Simulation summary

optB88-vdW on rev-vdW-DF2 geometries run on bare Ir(111), ordered monolayer of the phosphonic acid C11H25O4P (R-PO(OH)2 → RPO3H* + ½ H2, R = 11-hydroxyundecyl), 5.24 molecules per nm², 1 per cell (remark: not checked against measurements; a thicker slab probably binds a little more strongly) finished: reaction energy per molecule (from the uncoated surface and the gas, negative if favourable) = -2.57 eV
BEEF-vdW on rev-vdW-DF2 geometries run on Mo(110) (clean surface), ordered monolayer of the sulfonic acid C6H6O3S (R-SO3H → RSO3* + ½ H2, R = phenyl), surface density 3.58 molecules per nm², 1 in each cell (remark: not checked against measurements) finished: reaction energy per molecule (from the uncoated surface and the gas, negative if favourable) = -2.38 eV, work function of the uncoated surface = 4.79 eV
BEEF-vdW on rev-vdW-DF2 geometries run on bare Ag(111), ordered monolayer of the carboxylic acid C12H22O2 (R-COOH → RCOO* + ½ H2, R = undec-10-enyl), 5.56 molecules per nm², 2 per cell (remark: not checked against measurements) finished: reaction energy per molecule (from the uncoated surface and the gas, negative if favourable) = -0.49 eV, work function of the uncoated surface = 4.65 eV
optB88-vdW on rev-vdW-DF2 geometries run on clean TiN(100), ordered monolayer of the alkyne C20H38 (R-C≡CH → RCC* + ½ H2, R = octadecyl), surface density 4.48 molecules per nm², 2 in each cell (remark: not checked against measurements) finished: reaction energy per molecule (from the uncoated surface and the gas, negative if favourable) = -2.52 eV
r2SCAN+rVV10 on rev-vdW-DF2 geometries run on Cu(110) (clean surface), ordered monolayer of the carboxylic acid C13H26O2 (R-COOH → RCOO* + ½ H2, R = dodecyl), surface density 3.72 molecules per nm², 1 in each cell (remark: not checked against measurements; a thicker slab binds a little more weakly) finished: reaction energy per molecule (from the uncoated surface and the gas, negative if favourable) = -2.35 eV
rev-vdW-DF2 run on bare rutile SnO2(110), ordered monolayer of the phosphonic acid C11H23O3P (R-PO(OH)2 → RPO3H* + H*, R = undec-10-enyl, H* on a surface anion), 2.33 molecules per nm², 1 per cell (remark: not checked against measurements; sensitive to the slab's thickness; protons moved, so the layer isn't quite the equation's product) finished: reaction energy per molecule (from the uncoated surface and the gas, negative if favourable) = -4.42 eV, reaction energy per area (from the uncoated surface and the gas, negative if favourable) = -10.3 eV/nm²
rev-vdW-DF2 run on clean Cu2O(111), ordered monolayer of the carboxylic acid C7HF5O2 (R-COOH → RCOO* + H*, R = pentafluorophenyl, H* on a surface anion), surface density 2.15 molecules per nm², 2 in each cell (remark: not checked against measurements; a non-stoichiometric surface may be more stable; protons moved, so the layer isn't quite the equation's product; includes a rearrangement of the surface) finished: reaction energy per molecule (from the uncoated surface and the gas, negative if favourable) = -1.88 eV, reaction energy per area (from the uncoated surface and the gas, negative if favourable) = -4.0 eV/nm²
r2SCAN+rVV10 on rev-vdW-DF2 geometries run on Al(111) (clean surface), ordered monolayer of the amine C10H6F17N (R-NH2 → RNH2*, R = 1H,1H,2H,2H-perfluorodecyl), surface density 2.9 molecules per nm², 1 in each cell (remark: not checked against measurements; a thicker slab binds a little more weakly) finished: reaction energy per molecule (from the uncoated surface and the gas, negative if favourable) = -1.54 eV
r2SCAN+rVV10 on rev-vdW-DF2 geometries run on Co(0001) (clean surface), ordered monolayer of the phosphonic acid C11H26NO3P (R-PO(OH)2 → RPO3H* + ½ H2, R = 11-aminoundecyl), surface density 4.76 molecules per nm², 1 in each cell (remark: not checked against measurements) finished: reaction energy per molecule (from the uncoated surface and the gas, negative if favourable) = -2.78 eV, work function of the uncoated surface = 5.12 eV
r2SCAN+rVV10 on rev-vdW-DF2 geometries run on bare anatase TiO2(101), ordered monolayer of the phosphonic acid C6H6F9O3P (R-PO(OH)2 → RPO3H* + H*, R = 1H,1H,2H,2H-perfluorohexyl, H* on a surface anion), 3.45 molecules per nm², 2 per cell (remark: not checked against measurements) finished: reaction energy per molecule (from the uncoated surface and the gas, negative if favourable) = -2.89 eV
rev-vdW-DF2 run on Rh(111) (clean surface), ordered monolayer of the thiol C6H5F9S (R-SH → RS* + ½ H2, R = 1H,1H,2H,2H-perfluorohexyl), surface density 2.68 molecules per nm², 1 in each cell (remark: not checked against measurements) finished: reaction energy per molecule (from the uncoated surface and the gas, negative if favourable) = -2.42 eV, reaction energy per area (from the uncoated surface and the gas, negative if favourable) = -6.5 eV/nm², work function of the uncoated surface = 5.46 eV
optB88-vdW on rev-vdW-DF2 geometries run on clean NiAl(110), ordered monolayer of the thiol C12H23F3S (R-SH → RS* + ½ H2, R = 12,12,12-trifluorododecyl), surface density 4.33 molecules per nm², 1 in each cell (remark: not checked against measurements) finished: reaction energy per molecule (from the uncoated surface and the gas, negative if favourable) = -2.47 eV
optB88-vdW on rev-vdW-DF2 geometries run on hydroxylated α-Al2O3(1-102), with 4.1 terminal OH and 4.1 bridging OH per nm², ordered monolayer of the aminosilane C12H29NSi (O-H* + R-SiMe2(NMe2) → O-SiMe2R* + HNMe2, R = octyl), 2.05 molecules per nm², 1 per cell (remark: not checked against measurements) finished: reaction energy per molecule (from the uncoated surface and the gas, negative if favourable) = -1.82 eV
BEEF-vdW on rev-vdW-DF2 geometries run on bare (010) facet of the β polymorph of Ga2O3, ordered monolayer of the carboxylic acid C11H5F17O2 (R-COOH → RCOO* + H*, R = 1H,1H,2H,2H-perfluorodecyl, H* on a surface anion), surface density 1.46 molecules per nm², 1 in each cell (remark: not checked against measurements; the uncoated surface has a lower, rebuilt form) finished: reaction energy per molecule (from the uncoated surface and the gas, negative if favourable) = -3.53 eV
rev-vdW-DF2 run on Ta(110) (clean surface), ordered monolayer of the carboxylic acid C7H5F9O2 (R-COOH → RCOO* + ½ H2, R = 1H,1H,2H,2H-perfluorohexyl), surface density 3.26 molecules per nm², 1 in each cell (remark: not checked against measurements; a carboxylate has bent over, and binds through its carbon too) finished: reaction energy per molecule (from the uncoated surface and the gas, negative if favourable) = -4.09 eV, reaction energy per area (from the uncoated surface and the gas, negative if favourable) = -13.3 eV/nm²
optB88-vdW on rev-vdW-DF2 geometries run on Pt(111) (clean surface), ordered monolayer of the alkyne C8H6 (R-C≡CH → RCC* + ½ H2, R = phenyl), surface density 4.28 molecules per nm², 2 in each cell (remark: not checked against measurements) finished: reaction energy per molecule (from the uncoated surface and the gas, negative if favourable) = -1.55 eV